SrLa2P2N6 (P-1) was studied in r2SCAN + SOC, where its valence-band spin splitting Δv equals 0.00 meV, its valence-band spin-splitting constant equals 0.00 eV Å, its conduction-band spin splitting equals 0.00 meV and its spin-splitting coefficient αCB equals 0.00 eV Å.
Within DFT (r2SCAN), recoil-free γ-ray resonance absorption by iridium-193 in MgRuIrSb (F-43m) is found to have an isomeric shift of iridium referred to Ir metal of -1.06 mm/s and an Ir quadrupole splitting of 0.00 mm/s.